According to r²SCAN+D3(BJ), AuPSe2 (Pm) has a density of 6.531 g/cm³, a mean distance to the nearest neighbour of 2.227 Å, a lattice constant a of 5.432 Å, a lattice constant b of 3.429 Å, a lattice constant c of 5.683 Å and a β of the conventional cell of 112.0 °.
At the OFR2 level, monoclinic ordered TiW₀.₅Mo₀.₅Cr (C2/m) shows a volume of 15 Å³/atom.
According to LAK, D019 Ti3Sn (P63/mmc) has a density of states within about 0.2 eV of the Fermi level of 0.994 states/eV per atom.
At the HSE level, orthorhombic Ir₂PtMn (Pmmm) (remark: doubtful: it includes the strain energy of another functional's geometry) shows an energy of formation of -0.1 eV/atom.
At the HSE06+D3 level, tetragonal CS₂ (carbon disulfide) (P4₂/mnm) (at 0.5 GPa) (remark: doubtful) shows a mean electron mass of 1.49 m_e.
At the HSE level, trigonal In₂Bi₂Se₅ (P-3m1) shows a computed band gap of 0.0 eV.
At the r²SCAN+SOC level, monoclinic Ag₃Rh₃Ir₆Al₄ (Cm) (at 6 GPa) shows a density of states within about 0.4 eV of the Fermi level of 0.767 states/eV per atom.
According to evGW0@r²SCAN, SrAu2GeO4 (I222) has a computed smallest direct gap of 2.705 eV and a median energy of the optical transitions of 7.456 eV.